Calculated properties

Formula	System	Functional	Remark	Result
reaction of adsorbed N2H4 with adsorbed I to form adsorbed NH2NH and HI on the N-terminated (10-11) surface of ε-TaN	-	harmonic transition-state theory on rev-vdW-DF2	this method missed its lab check on barriers	200 °C forward rate constant per site at unit coverages, log10(k/s⁻¹) -2.0; 300 °C forward rate constant per site at unit coverages, log10(k/s⁻¹) 0.6; 400 °C forward rate constant per site at unit coverages, log10(k/s⁻¹) 2.5; lg(k_rev/s⁻¹) at 300 °C, site-normalised, unit coverages 8.1
*Mo(PF3)6 → *Mo(PF3)5 + *PF3 on Mo(110) (PF3 precoverage 1.7 nm⁻²)	A = 1.75 nm²	harmonic transition-state theory on r²SCAN+rVV10//rev-vdW-DF2	the same calculation in rev-vdW-DF2 missed its lab check on clean surfaces' barriers; a lower path, on which other bonds change too, may exist; only an estimate, as no saddle converged; may be too fast, as any rise to the separated fragments isn't counted	decadic logarithm of the forward rate coefficient in s⁻¹ at 200 °C 0.9; decadic logarithm of the forward rate coefficient in s⁻¹ at 300 °C 2.9; decadic logarithm of the forward rate coefficient in s⁻¹ at 400 °C 4.4; log10 of the probability of reaction per impinging gas molecule at 300 °C, provided the layer does not block it -7.9
the reaction SiF2I2* → SiF2I* + I* on Si-terminated ZrSi2(021) (axes c < a < b)	-	harmonic transition-state theory on RPBE//rev-vdW-DF2	the saddle has no imaginary mode on a rigid slab; the saddle is mainly another motion than the bond's breaking; the reactant is unbound in this method, so this means little	decadic logarithm of the forward rate coefficient in s⁻¹ at 200 °C 10.3; decadic logarithm of the forward rate coefficient in s⁻¹ at 300 °C 10.6; decadic logarithm of the forward rate coefficient in s⁻¹ at 400 °C 10.9
surface step SiH4* + F* → SiH3* + HF* on the Si-terminated (112) surface of tetragonal MoSi2 with 16.9 pre-adsorbed F per nm²	A = 1.24 nm²	harmonic transition-state theory on optB88-vdW//rev-vdW-DF2	the same calculation in rev-vdW-DF2 missed its lab check on clean surfaces' barriers; the surface itself rearranges; the layer has a lower arrangement that the search missed; the layer rearranges into a lower form than its reference; may include a further rebuilding of the surface; the barrier may be too low, as DFT didn't follow the whole path	200 °C forward rate constant per site at unit coverages, log10(k/s⁻¹) -15.1; 300 °C forward rate constant per site at unit coverages, log10(k/s⁻¹) -10.2; 400 °C forward rate constant per site at unit coverages, log10(k/s⁻¹) -6.8
SiClI* → SiI* + Cl* on Co/Si-terminated CoSi2(110)	-	harmonic transition-state theory on optB88-vdW//rev-vdW-DF2	the same calculation in rev-vdW-DF2 missed its lab check on barriers; the barrier may be too low, as DFT didn't follow the whole path	decadic logarithm of the forward rate coefficient in s⁻¹ at 200 °C 8.0; decadic logarithm of the forward rate coefficient in s⁻¹ at 300 °C 8.8; decadic logarithm of the forward rate coefficient in s⁻¹ at 400 °C 9.4; lg(k_rev/s⁻¹) at 300 °C, site-normalised, unit coverages 7.6
reaction Ir(hfac)(CO)2* → Ir(hfac)(CO)* + CO* on Ir(100)	hfac: hexafluoroacetylacetonate	harmonic transition-state theory on rev-vdW-DF2	this method missed its lab check on barriers; the barrier may be too low, as DFT didn't follow the whole path; it probably has a faster way to split	decadic logarithm of the forward rate coefficient in s⁻¹ at 200 °C 11.3; decadic logarithm of the forward rate coefficient in s⁻¹ at 300 °C 11.5; decadic logarithm of the forward rate coefficient in s⁻¹ at 400 °C 11.7; log10 of the reaction probability per gas-surface collision at 300 °C 0.0
reaction Ru(Me-amd)2(CO)2* → Ru(Me-amd)(CO)2* + Me-amd* on Ru(0001) precovered with 5.0 O per nm²	1.59 nm² cell, Me-amd: N,N'-dimethylacetamidinate	harmonic transition-state theory on RPBE//rev-vdW-DF2	may be too fast, as any rise to the separated fragments isn't counted; the reactant is unbound in this method, so this means little	decadic logarithm of the forward rate coefficient in s⁻¹ at 200 °C 9.2; decadic logarithm of the forward rate coefficient in s⁻¹ at 300 °C 10.0; decadic logarithm of the forward rate coefficient in s⁻¹ at 400 °C 10.5
dissociation of adsorbed SiCl3CH2CHCH2 into adsorbed SiCl2CH2CHCH2 and Cl on Ni/Si-terminated NiSi(010) (b < a < c setting)	-	harmonic transition-state theory on optB88-vdW//rev-vdW-DF2	the same calculation in rev-vdW-DF2 missed its lab check on barriers; the saddle is mainly another motion than the bond's breaking	decadic logarithm of the forward rate coefficient in s⁻¹ at 200 °C 6.9; decadic logarithm of the forward rate coefficient in s⁻¹ at 300 °C 7.9; decadic logarithm of the forward rate coefficient in s⁻¹ at 400 °C 8.5; lg(k_rev/s⁻¹) at 300 °C, site-normalised, unit coverages -1.1; log10 of the reaction probability per gas-surface collision at 300 °C 0.0
reaction AlH2(EtCp)* → AlH2* + (EtCp)* on Al/Ru-terminated RuAl(110)	-	harmonic transition-state theory on r²SCAN+rVV10//rev-vdW-DF2	the same calculation in rev-vdW-DF2 missed its lab check on barriers; an adsorbate's ring lies on the surface, and has nearly left its metal; close to its periodic image, so may depend on the cell's size; the barrier may be too low, as DFT didn't follow the whole path; the slab's lower magnetic state isn't used	decadic logarithm of the forward rate coefficient in s⁻¹ at 200 °C 1.0; decadic logarithm of the forward rate coefficient in s⁻¹ at 300 °C 3.2; decadic logarithm of the forward rate coefficient in s⁻¹ at 400 °C 4.7
decomposition of surface-bound IrF6 to surface-bound IrF5 and F on Si-terminated IrSi(011) (b < a < c) bearing an Cl precoverage of 7.6 per nm²	A = 1.57 nm²	harmonic transition-state theory on r²SCAN+rVV10//rev-vdW-DF2	the same calculation in rev-vdW-DF2 missed its lab check on clean surfaces' barriers; the barrier may be too high, as the path starts above the reactants' lowest state; the layer rearranges into a higher form than its reference, and a lower one may exist; the saddle is mainly another motion than the bond's breaking; may be too fast, as any rise to the separated fragments isn't counted	decadic logarithm of the forward rate coefficient in s⁻¹ at 200 °C 9.5; decadic logarithm of the forward rate coefficient in s⁻¹ at 300 °C 10.0; decadic logarithm of the forward rate coefficient in s⁻¹ at 400 °C 10.4
the reaction COOH* → CO* + OH* on Al-terminated Ni2Al3(10-11)	-	harmonic transition-state theory on RPBE//rev-vdW-DF2	-	decadic logarithm of the forward rate coefficient in s⁻¹ at 200 °C 6.0; decadic logarithm of the forward rate coefficient in s⁻¹ at 300 °C 7.2; decadic logarithm of the forward rate coefficient in s⁻¹ at 400 °C 8.0; lg(k_rev/s⁻¹) at 300 °C, site-normalised, unit coverages 0.6
reaction SiH3N(CH3)2* → N(CH3)2* + SiH3* on Si-terminated MnP-type RhSi(011) (axes b < a < c) precovered with 7.6 Cl per nm²	A = 1.58 nm²	harmonic transition-state theory on rev-vdW-DF2	this method missed its lab check on clean surfaces' barriers; the layer rearranges into a higher form than its reference, and a lower one may exist; may be too fast, as any rise to the separated fragments isn't counted	decadic logarithm of the forward rate coefficient in s⁻¹ at 200 °C 8.4; decadic logarithm of the forward rate coefficient in s⁻¹ at 300 °C 9.2; decadic logarithm of the forward rate coefficient in s⁻¹ at 400 °C 9.7
reaction iPr-amd* → CH3CH(CH3)NC(CH3)NC(CH3)CH3* + H* on Al-terminated NiAl(100)	iPr-amd: N,N'-diisopropylacetamidinate	harmonic transition-state theory on optB88-vdW//rev-vdW-DF2	the same calculation in rev-vdW-DF2 missed its lab check on barriers	decadic logarithm of the forward rate coefficient in s⁻¹ at 200 °C 6.8; decadic logarithm of the forward rate coefficient in s⁻¹ at 300 °C 7.7; decadic logarithm of the forward rate coefficient in s⁻¹ at 400 °C 8.3; lg(k_rev/s⁻¹) at 300 °C, site-normalised, unit coverages 4.8
CH3C(CH)CH2(ads) → CH3C(CH)CH(ads) + H(ads) on Al/Cu-terminated θ-CuAl2(101)	-	harmonic transition-state theory on r²SCAN+rVV10//rev-vdW-DF2	the same calculation in rev-vdW-DF2 missed its lab check on barriers; the surface itself rearranges	decadic logarithm of the forward rate coefficient in s⁻¹ at 200 °C 1.0; decadic logarithm of the forward rate coefficient in s⁻¹ at 300 °C 3.2; decadic logarithm of the forward rate coefficient in s⁻¹ at 400 °C 4.7; lg(k_rev/s⁻¹) at 300 °C, site-normalised, unit coverages 3.9
reaction CN* → C* + N* on Sc/Si-terminated ScSi(010) (axes c < a < b)	-	harmonic transition-state theory on optB88-vdW//rev-vdW-DF2	the same calculation in rev-vdW-DF2 missed its lab check on barriers	decadic logarithm of the forward rate coefficient in s⁻¹ at 200 °C -8.3; decadic logarithm of the forward rate coefficient in s⁻¹ at 300 °C -4.7; decadic logarithm of the forward rate coefficient in s⁻¹ at 400 °C -2.2
reaction Si3H8* → SiH3SiHSiH3* + H* on Ni-terminated δ-Ni2Si(100) (axes b < a < c) precovered with 5.7 CO per nm²	A = 1.05 nm²	harmonic transition-state theory on optB88-vdW//rev-vdW-DF2	the same calculation in rev-vdW-DF2 missed its lab check on clean surfaces' barriers; the layer rearranges into a higher form than its reference, and a lower one may exist; it may split as it lands	decadic logarithm of the forward rate coefficient in s⁻¹ at 200 °C 8.5; decadic logarithm of the forward rate coefficient in s⁻¹ at 300 °C 9.3; decadic logarithm of the forward rate coefficient in s⁻¹ at 400 °C 9.8
the reaction NO* → N* + O* on Rh(100)	-	harmonic transition-state theory on rev-vdW-DF2	this method missed its lab check on barriers	decadic logarithm of the forward rate coefficient in s⁻¹ at 200 °C 7.5; decadic logarithm of the forward rate coefficient in s⁻¹ at 300 °C 8.3; decadic logarithm of the forward rate coefficient in s⁻¹ at 400 °C 8.9; lg(k_rev/s⁻¹) at 300 °C, site-normalised, unit coverages -0.6
elementary step *Ti(CH3)Cl → *Ti(CH3) + *Cl on the Si/Ti-terminated (131) facet of TiSi2 (C54 structure, a < b < c)	-	harmonic transition-state theory on rev-vdW-DF2	this method missed its lab check on barriers	decadic logarithm of the forward rate coefficient in s⁻¹ at 200 °C -1.0; decadic logarithm of the forward rate coefficient in s⁻¹ at 300 °C 1.4; decadic logarithm of the forward rate coefficient in s⁻¹ at 400 °C 3.1; lg(k_rev/s⁻¹) at 300 °C, site-normalised, unit coverages 9.8
SiF4* → SiF3* + F* on Si-terminated Mo3Si(110) with 14.8 F nm⁻² preadsorbed	A = 1.35 nm²	harmonic transition-state theory on optB88-vdW//rev-vdW-DF2	the same calculation in rev-vdW-DF2 missed its lab check on clean surfaces' barriers; the surface itself rearranges; the layer rearranges into a lower form than its reference; the layer has a lower arrangement that the search missed; the barrier may be too high, as the path starts above the reactants' lowest state; counts from the reactant's rearranged layer; the top may be too high, as its layer is in a higher form than the reactant's; may include a further rebuilding of the surface	decadic logarithm of the forward rate coefficient in s⁻¹ at 200 °C -16.0; decadic logarithm of the forward rate coefficient in s⁻¹ at 300 °C -11.3; decadic logarithm of the forward rate coefficient in s⁻¹ at 400 °C -8.0
dissociation step Mo(NH2)(PF3)4(ad) → Mo(NH2)(PF3)3(ad) + PF3(ad) on β-Mo2N(001) with mixed Mo/N termination	-	harmonic transition-state theory on optB88-vdW//rev-vdW-DF2	the same calculation in rev-vdW-DF2 missed its lab check on barriers; only an estimate, as no saddle converged	decadic logarithm of the forward rate coefficient in s⁻¹ at 200 °C 12.0; decadic logarithm of the forward rate coefficient in s⁻¹ at 300 °C 12.2; decadic logarithm of the forward rate coefficient in s⁻¹ at 400 °C 12.3; lg(k_rev/s⁻¹) at 300 °C, site-normalised, unit coverages 3.5
the reaction PH* → H* + P* on Al/Cu-terminated η2-CuAl(001) (axes b < c < a)	-	harmonic transition-state theory on rev-vdW-DF2	this method missed its lab check on barriers	decadic logarithm of the forward rate coefficient in s⁻¹ at 200 °C 8.5; decadic logarithm of the forward rate coefficient in s⁻¹ at 300 °C 9.3; decadic logarithm of the forward rate coefficient in s⁻¹ at 400 °C 9.9; lg(k_rev/s⁻¹) at 300 °C, site-normalised, unit coverages 4.9
dissociation of adsorbed NbBr5 into adsorbed NbBr4 and Br on the Cl-covered, Si-terminated NbSi2(10-12) surface (7.8 Cl nm⁻²)	A = 1.53 nm²	harmonic transition-state theory on rev-vdW-DF2	this method missed its lab check on clean surfaces' barriers; the surface itself rearranges; an adsorbed state may be short-lived; the layer has a lower arrangement that the search missed; the layer rearranges into a higher form than its reference, and a lower one may exist; may be too fast, as any rise to the separated fragments isn't counted	decadic logarithm of the forward rate coefficient in s⁻¹ at 200 °C 6.3; decadic logarithm of the forward rate coefficient in s⁻¹ at 300 °C 7.5; decadic logarithm of the forward rate coefficient in s⁻¹ at 400 °C 8.2
reaction AlH3(N(CH3)3)* → AlH2(N(CH3)3)* + H* on Al-terminated Al3Ti(110) precovered with 3.6 N(CH3)2 per nm²	A = 1.4 nm²	harmonic transition-state theory on r²SCAN+rVV10//rev-vdW-DF2	the same calculation in rev-vdW-DF2 missed its lab check on clean surfaces' barriers; an adsorbed state may be short-lived; it may split as it lands; the layer rearranges into a higher form than its reference, and a lower one may exist; may be too fast, as any rise to the separated fragments isn't counted	decadic logarithm of the forward rate coefficient in s⁻¹ at 200 °C 9.1; decadic logarithm of the forward rate coefficient in s⁻¹ at 300 °C 9.5; decadic logarithm of the forward rate coefficient in s⁻¹ at 400 °C 9.8
reaction IrCl* → Ir* + Cl* on Al/Ir-terminated IrAl(110) precovered with 6.8 Al(CH3) per nm²	A = 1.02 nm²	harmonic transition-state theory on r²SCAN+rVV10//rev-vdW-DF2	the same calculation in rev-vdW-DF2 missed its lab check on clean surfaces' barriers; only an estimate, as no saddle converged	decadic logarithm of the forward rate coefficient in s⁻¹ at 200 °C -10.9; decadic logarithm of the forward rate coefficient in s⁻¹ at 300 °C -6.7; decadic logarithm of the forward rate coefficient in s⁻¹ at 400 °C -3.8
the reaction AlH2Cl* → AlH2* + Cl* on Al-terminated D023-ZrAl3(110)	-	harmonic transition-state theory on rev-vdW-DF2	this method missed its lab check on barriers	decadic logarithm of the forward rate coefficient in s⁻¹ at 200 °C 9.6; decadic logarithm of the forward rate coefficient in s⁻¹ at 300 °C 10.1; decadic logarithm of the forward rate coefficient in s⁻¹ at 400 °C 10.5; lg(k_rev/s⁻¹) at 300 °C, site-normalised, unit coverages 10.9; log10 of the reaction probability per gas-surface collision at 300 °C 0.0
the reaction TiBr4* + SiI3* → TiBr3* + SiBrI3* on Si-terminated TiSi(210) (axes b < c < a)	-	harmonic transition-state theory on r²SCAN+rVV10//rev-vdW-DF2	the same calculation in rev-vdW-DF2 missed its lab check on barriers; an adsorbate has partly split; close to its periodic image, so may depend on the cell's size	200 °C forward rate constant per site at unit coverages, log10(k/s⁻¹) 1.8; 300 °C forward rate constant per site at unit coverages, log10(k/s⁻¹) 3.7; 400 °C forward rate constant per site at unit coverages, log10(k/s⁻¹) 5.0; lg(k_rev/s⁻¹) at 300 °C, site-normalised, unit coverages 5.9
the reaction cyclo[CH(SiCl2)CHCHCHCH]* → (Cp)* + SiCl2* on Si-terminated HfSi(210) (axes b < c < a)	-	harmonic transition-state theory on RPBE//rev-vdW-DF2	-	decadic logarithm of the forward rate coefficient in s⁻¹ at 200 °C 8.3; decadic logarithm of the forward rate coefficient in s⁻¹ at 300 °C 9.2; decadic logarithm of the forward rate coefficient in s⁻¹ at 400 °C 9.8; lg(k_rev/s⁻¹) at 300 °C, site-normalised, unit coverages 6.1